- the gas-phase dissociative electron attachment e⁻ + WH3 → WH2⁻ + H: ωB97M-V//ωB97X-D3(BJ) (remark: not checked against measurements) thermochemical threshold at 0 K 2.19 eV
- polar dissociation of an isolated Pb(OH)₃ molecule to Pb(OH)₂⁺ and OH⁻ by electron impact: ωB97M-V//ωB97X-D3(BJ) (remark: not checked against measurements) thermochemical threshold at 0 K 8.68 eV
- the gas-phase dissociative ionization e⁻ + AlHEt2 → AlEt2 + H⁺ + 2 e⁻: PBE0-D3(BJ)//ωB97X-D3(BJ) (remark: not checked against measurements) thermochemical threshold at 0 K 17.02 eV
- dissociative electron ionisation of an isolated NHCl molecule giving neutral NH, Cl⁺ and 2 outgoing electrons: CCSD(T)//ωB97X-D3(BJ) (remark: not checked against measurements) thermochemical threshold at 0 K 15.47 eV
- gas-phase dissociative ionization e⁻ + InMe3(thf) → InMe2(thf)⁺ + CH3 + 2 e⁻, thf: tetrahydrofuran: r2SCAN-D4//ωB97X-D3(BJ) (remark: not checked against measurements) thermochemical threshold at 0 K 7.42 eV
- gas-phase dissociative electron attachment e⁻ + HfCl3(OMe) → HfCl2(OMe)⁻ + Cl: ωB97M-V//ωB97X-D3(BJ) (remark: not checked against measurements) thermochemical threshold at 0 K 4.36 eV
- gas-phase ion-pair formation e⁻ + ZrCl(OMe)2 → Zr(OMe)2⁺ + Cl⁻ + e⁻: r2SCAN-D4//ωB97X-D3(BJ) (remark: not checked against measurements) thermochemical threshold at 0 K 7.60 eV
- the gas-phase dissociative ionization e⁻ + ZrF4(OMe2) → ZrF4 + Me2O⁺ + 2 e⁻: ωB97M-V//ωB97X-D3(BJ) (remark: not checked against measurements) thermochemical threshold at 0 K 10.61 eV
- gas-phase dissociative ionization e⁻ + HfCl3(OPh) → HfCl2(OPh)⁺ + Cl + 2 e⁻: ωB97M-V//ωB97X-D3(BJ) (remark: not checked against measurements) thermochemical threshold at 0 K 12.43 eV
- process e⁻ + Se(OH)₂ → Se(OH) + OH⁻ (dissociative attachment, gas phase): CCSD(T)//ωB97X-D3(BJ) (remark: not checked against measurements) thermochemical threshold at 0 K 1.12 eV
- the gas-phase dissociative electron attachment e⁻ + TeHCl → TeH⁻ + Cl: r2SCAN-D4//ωB97X-D3(BJ) (remark: not checked against measurements) thermochemical threshold at 0 K 0.50 eV
- gas-phase dissociative electron attachment e⁻ + GaCl3(NCMe) → GaCl2(NCMe) + Cl⁻, NCMe: acetonitrile: r2SCAN-D4//ωB97X-D3(BJ) (remark: not checked against measurements) thermochemical threshold at 0 K 0.80 eV
- gas-phase dissociative electron attachment e⁻ + GeMe(NH2)2 → GeMe(NH2) + NH2⁻: r2SCAN-D4//ωB97X-D3(BJ) (remark: not checked against measurements) thermochemical threshold at 0 K 1.39 eV
- the gas-phase dissociative electron attachment e⁻ + GaCl(OiPr) → GaCl + OiPr⁻: CCSD(T)//ωB97X-D3(BJ) (remark: not checked against measurements) thermochemical threshold at 0 K -0.21 eV
- dissociative electron ionisation of an isolated CrBr₄ molecule giving neutral CrBr₃, Br⁺ and 2 outgoing electrons: PBE0-D3(BJ)//ωB97X-D3(BJ) (remark: not checked against measurements) thermochemical threshold at 0 K 13.62 eV
- the gas-phase ion-pair formation e⁻ + SnCl2(OEt) → SnCl(OEt)⁺ + Cl⁻ + e⁻: ωB97M-V//ωB97X-D3(BJ) (remark: not checked against measurements) thermochemical threshold at 0 K 7.39 eV
- gas-phase dissociative ionization e⁻ + MeNH2 → CH3⁺ + NH2 + 2 e⁻, parent molecule: methylamine: ωB97M-V//ωB97X-D3(BJ) thermochemical threshold at 0 K 13.32 eV
- gas-phase DI channel e⁻ + SnCl₃(NSi₂H₆) → 2e⁻ + SnCl₂(NSi₂H₆)⁺ + Cl: ωB97M-V//ωB97X-D3(BJ) (remark: not checked against measurements) thermochemical threshold at 0 K 11.55 eV
- gas-phase negative-ion formation process BaF + e⁻ → F⁻ + Ba: B2GP-PLYP-D3(BJ)//ωB97X-D3(BJ) (remark: not checked against measurements) thermochemical threshold at 0 K 2.54 eV
- dissociative (e,2e) ionization of gas-phase TaF₅(OH₂) to H₂O⁺ and neutral TaF₅: PBE0-D3(BJ)//ωB97X-D3(BJ) (remark: not checked against measurements) thermochemical threshold at 0 K 13.24 eV
- gas-phase dissociative ionization e⁻ + SnMe3(iPr) → SnMe2(iPr)⁺ + CH3 + 2 e⁻: PBE0-D3(BJ)//ωB97X-D3(BJ) (remark: not checked against measurements) thermochemical threshold at 0 K 9.06 eV
- gas-phase dissociative electron attachment e⁻ + ZrCl2(OMe) → ZrCl2⁻ + OCH3: ωB97M-V//ωB97X-D3(BJ) (remark: not checked against measurements) thermochemical threshold at 0 K 3.68 eV
- gas-phase dissociative electron attachment e⁻ + Ta(SiMe3)Cl4 → TaCl4 + SiMe3⁻: r2SCAN-D4//ωB97X-D3(BJ) (remark: not checked against measurements) thermochemical threshold at 0 K 1.31 eV
- gas-phase dissociative ionization e⁻ + AlCl(NHtBu) → AlCl + NHtBu⁺ (rearranged) + 2 e⁻: ωB97M-V//ωB97X-D3(BJ) (remark: not checked against measurements) thermochemical threshold at 0 K 6.94 eV